compound  space group  system  functional  remark  result
tungsten disilicide (WSi2)  I4/mmm, tetragonal  rhodium interstitial migration  optB86b-vdW on r²SCAN geometries  not checked against measurements  migration barrier (within the (001) plane) 3.41 eV; upper bound on the migration barrier (in all three dimensions) 3.67 eV
tantalum disilicide (TaSi2)  P6_222, hexagonal  tin interstitial migration  DFT (r2SCAN)  not checked against measurements  migration barrier (along [001]) 2.37 eV; upper bound on the migration barrier (in all three dimensions) 2.73 eV; solution energy at the highest saddle (against bulk Sn) 8.00 eV
diffusion of the pair of substitutional Ru and a vacancy on Al sites in bulk CsCl-type RhAl  -  -  RPBE  not checked against measurements; not relaxed in its magnetic state; a lower path may exist  migration barrier 2.96 eV
NiAl  Pm-3m  Ca migration by the vacancy mechanism, on Al's site, paired with a vacancy of Al  PBEsol on r²SCAN geometries  not checked against measurements; activation energies built on it missed their lab check  migration barrier (in all three dimensions) 2.35 eV; top of the highest hop in which the guest moves (above the lowest guest-vacancy pair) 2.35 eV
hafnium carbide (HfC)  Fm-3m, cubic  cobalt diffusing by the vacancy mechanism, C-site substitutional–vacancy pair, vacancy also on the C site  RPBE on r²SCAN geometries  not checked against measurements; a lower path may be missing; activation energies built on it missed their lab check  migration barrier (in all three dimensions) 2.12 eV; top of the highest hop in which the guest moves (above the lowest guest-vacancy pair) 0.43 eV
titanium carbide (TiC)  Fm-3m, cubic  beryllium diffusing by the vacancy mechanism, Ti-site substitutional–vacancy pair, vacancy also on the Ti site  PBEsol on r²SCAN geometries  not checked against measurements; a lower path may be missing; may be too low, as another hop didn't converge; activation energies built on it missed their lab check  migration barrier (in all three dimensions) 4.80 eV; top of the highest hop in which the guest moves (above the lowest guest-vacancy pair) 3.23 eV
Ru2Al3  I4/mmm, tetragonal  tantalum diffusing by the vacancy mechanism, from substitutional Ta on the Ru sublattice plus an Ru vacancy, the most stable pair having Ta on an Al site  optB86b-vdW on r²SCAN geometries  not checked against measurements; an upper bound; activation energies built on it missed their lab check  migration barrier (within the (001) plane) 3.21 eV; upper bound on the migration barrier (in all three dimensions) 8.66 eV; top of the highest hop in which the guest moves (above the lowest guest-vacancy pair) 2.06 eV
rutile germanium dioxide  P4_2/mnm, tetragonal  palladium interstitial migration, path: the lowest for long-range travel along one line, charge +2  hybrid DFT (HSE06)  not checked against measurements  migration barrier 0.91 eV; migration volume (positive if pressure raises the barrier) 0.7 Å³; slope of the migration barrier with tensile biaxial strain in the (001) plane -52 meV/%; slope of the migration barrier with tensile strain under uniaxial stress along [100] -14 meV/%
rhombohedral lanthanum aluminate  -  germanium interstitial migration, path: the lowest for long-range travel, charge 0  DFT (PBEsol)  depends on the cell's size; not checked against measurements  migration barrier 2.06 eV
ScAl  Pm-3m  Zr migration by the vacancy mechanism, on Sc's site, paired with a vacancy of Sc  RPBE on r²SCAN geometries  not checked against measurements; the whole cell distorts, so it may depend on the cell's size; activation energies built on it missed their lab check  migration barrier (in all three dimensions) 1.37 eV; top of the highest hop in which the guest moves (above the lowest guest-vacancy pair) 1.37 eV
diffusion of the interstitial H along the coincidence interface of B20 CoSi(001) with Ti-terminated TiN(111)  -  commensurate 6:15 interface supercell, rotated 0°, TiN strained 1.5%/-2.4%  DFT (PBEsol)  the same calculation in r2SCAN missed its lab check; an idealized interface; not relaxed in its magnetic state; the interface was relaxed in a higher electronic state  migration barrier (along [100]) 0.76 eV; migration barrier (along [010]) 0.86 eV; migration barrier in the easiest direction minus the bulk's -0.22 eV; migration barrier in the easiest direction minus the bulk's, plus the segregation energy -1.27 eV
diffusion of the interstitial H along the Σ19 (331)[1-10] symmetric tilt grain boundary in diamond-cubic Si  -  charge state -1  DD-PBE0  not checked against measurements; no finite-size charge correction; a filled level lies in the conduction band, so the defect's own charge may not be the cell's; its electronic state is unsure  migration barrier (along [11-6]) 0.92 eV; migration barrier in the easiest direction minus the bulk's -0.21 eV